bare Al(111), ordered monolayer of the phosphonic acid C2H7O3P (R-PO(OH)2 → RPO3H* + ½ H2, R = ethyl), 4.84 molecules per nm², 1 per cell by optB88-vdW on rev-vdW-DF2 geometries (remark: not checked against measurements; a thicker slab binds a little more weakly) -> grafting energy per molecule from the vapour onto the ungrafted surface (favourable when negative) -2.75 eV